Calculations on the reaction [C5H7O2]* + MoCl5 → Cl* + [C5H7O2]MoCl4* at a full inhibitor layer of acetylacetone (enol) (bound by Hacac + OH* → C5H7O2* + H2O; 3.6 per nm²), less one molecule per cell, on non-crystalline Al₂O₃ with 7.2 surface OH groups per square nanometer (1.11 nm² surface unit cell, gas-phase pressure of 10 Pa) with transition-state theory on rev-vdW-DF2//r2SCAN+rVV10 (remark: not checked against measurements; an unconfirmed saddle; one patch of a glass that a learned potential made; the product can fall back, so it assumes a further step that takes 1 s; the slab has a lower form; with estimated vibrations) yield a base-10 logarithm of the per-site net rate in s⁻¹ at 250 °C, assuming no competing reactions of -16.9, a base-10 logarithm of the per-site net rate in s⁻¹ at 400 °C, assuming no competing reactions of -16.6 and a base-10 logarithm of the per-site net rate in s⁻¹ at 550 °C, assuming no competing reactions of -16.4.
With transition-state theory on r2SCAN+rVV10, we obtain for the reaction N-H* + SiH2(NEt2)2 → N-SiH(NEt2)2* + H2 (SiH2(NEt2)2 = bis(diethylamino)silane) on amorphous Si₃N₄ with surface densities of 4.3 NH₂ and 4.3 NH per nm² (2.33 nm² surface unit cell, gas-phase pressure of 10 Pa) (remark: this method missed its lab check on sticking probabilities; its edge-sharing tetrahedra may be unusually reactive; one patch of a glass that a learned potential made; the slab has a lower form; with estimated vibrations) a base-10 logarithm of the per-site net rate in s⁻¹ at 150 °C, assuming no competing reactions of -9.2, a base-10 logarithm of the per-site net rate in s⁻¹ at 250 °C, assuming no competing reactions of -8.0, a base-10 logarithm of the per-site net rate in s⁻¹ at 350 °C, assuming no competing reactions of -7.1 and a base-10 logarithm of the per-site net rate in s⁻¹ at 450 °C, assuming no competing reactions of -6.5.
Calculations on the reaction C4H10O3P* + H* → BuPO3H2 at a full inhibitor layer of butylphosphonic acid (bound by BuPO3H2 + OH* → PC4H10O3* + H2O; 3.4 per nm²) on non-crystalline SiO₂ with 4.1 surface OH groups per square nanometer (1.45 nm² of surface per supercell) with transition-state theory on rev-vdW-DF2//r2SCAN+rVV10 (remark: r2SCAN+rVV10 missed its lab check on layers' densities and losses; one patch of a glass that a learned potential made; other bonds change too; the loss may only thin the layer; the slab has a lower form) yield a base-10 logarithm of the per-site net rate in s⁻¹ at 150 °C, assuming no competing reactions of -20.2, a base-10 logarithm of the per-site net rate in s⁻¹ at 250 °C, assuming no competing reactions of -12.3, a base-10 logarithm of the per-site net rate in s⁻¹ at 350 °C, assuming no competing reactions of -6.9 and a base-10 logarithm of the per-site net rate in s⁻¹ at 450 °C, assuming no competing reactions of -3.1.
With transition-state theory on r2SCAN+rVV10, we obtain for the reaction MoCp2H2 → C10H11Mo* + H* (by C-H scission; MoCp2H2 = bis(cyclopentadienyl)dihydridomolybdenum) at a full inhibitor layer of acetylacetone (enol) (bound by Hacac → C5H7O2* + ½ H2; 2.7 per nm²) on clean (110) facet of W (1.48 nm² surface unit cell, gas-phase pressure of 10 Pa) (remark: not checked against measurements; assumes that the H is carried off; the inhibitors move aside, over an unknown barrier; with estimated vibrations) a base-10 logarithm of the per-site net rate in s⁻¹ at 150 °C, assuming no competing reactions of -23.4, a base-10 logarithm of the per-site net rate in s⁻¹ at 250 °C, assuming no competing reactions of -19.2 and a base-10 logarithm of the per-site net rate in s⁻¹ at 350 °C, assuming no competing reactions of -16.3.
Calculations on the reaction HfCp(NMe2)3 → C11H22HfN3* + H* (by C-H scission; HfCp(NMe2)3 = (cyclopentadienyl)tris(dimethylamido)hafnium) at a full inhibitor layer of isopropanol (bound by iPrOH → C3H7O* + ½ H2; 3.8 per nm²) on clean (0001) facet of Ru (1.57 nm² surface unit cell, gas-phase pressure of 10 Pa) with transition-state theory on r2SCAN+rVV10 (remark: not checked against measurements; assumes that the H is carried off; the inhibitors move aside, over an unknown barrier; with estimated vibrations) yield a base-10 logarithm of the per-site net rate in s⁻¹ at 150 °C, assuming no competing reactions of -9.3, a base-10 logarithm of the per-site net rate in s⁻¹ at 250 °C, assuming no competing reactions of -8.9 and a base-10 logarithm of the per-site net rate in s⁻¹ at 350 °C, assuming no competing reactions of -8.5.